Computed values

We ran rev-vdW-DF2 on a parallel bilayer of MoS2 sliding from AbA BcB to AbA CaC stacking (under a vertical pressure of 8 GPa, sites lettered from the bottom, anions in capitals) (remark: not checked against measurements) and found that its maximum lateral force per unit area during interlayer sliding is 1918 MPa.